1. Cs2SnI2Cl2 in Fmm2: DFT-HSE06 calculated smallest direct gap 2.12 eV [experiment: Cs2SnI2Cl2 (I4/mmm): band gap 2.62 eV]
2. NiLu2BaO5 in P4/mbm: DFT-HSE06 calculated smallest direct gap 4.41 eV